crystal; system; functional; remark; log10 of the forward rate constant in s⁻¹ (200 °C); log10 of the forward rate constant in s⁻¹ (300 °C); log10 of the forward rate constant in s⁻¹ (400 °C)
reaction Ti(N(CH3)2)3(Cp)* → Ti(N(CH3)2)3* + (Cp)* on Si-terminated C54-TiSi2(111) precovered with 13.2 H per nm²; 1.82 nm² cell; harmonic transition-state theory on RPBE//rev-vdW-DF2; "the surface itself rearranges; the layer rearranges into a lower form than its reference; counts from the reactant's rearranged layer; the top may be too high, as its layer is in a higher form than the reactant's; the search may have missed a lower arrangement of the layer; may include a further rebuilding of the surface; may be too fast, as any rise to the separated fragments isn't counted; the reactant is unbound in this method, so this means little"; -9.2; -5.3; -2.6